RPBE predicts that interstitial H at the Σ3 (112)[1-10] symmetric tilt grain boundary in CsCl-type IrAl (one solute atom per 0.88 nm²) (remark: not checked against measurements) has a segregation energy of the most favorable segregation site, with respect to an interstitial site in bulk IrAl (negative for binding) of -0.93 eV.
RPBE predicts that interstitial C at the metastable form of the coincidence interface of IrAl(110) with O-terminated α-quartz SiO2(0001) (one solute atom per 1.27 nm², matched at 10:6 surface cells, rotated by 0°, SiO2 strained by 1.4% and -0.6%) (remark: not checked against measurements; an idealized interface, with no sites tried inside the SiO2; the partner has distorted; the clean interface may be only metastable) has a segregation energy of the most favorable segregation site, with respect to an interstitial site in bulk IrAl (negative for binding) of -4.51 eV.